First-principles data

1. monoclinic Hg3 S2 Se1 (#8): PBEsol mean interatomic distance between mercury and its 4 nearest neighbouring atoms 2.582 angstrom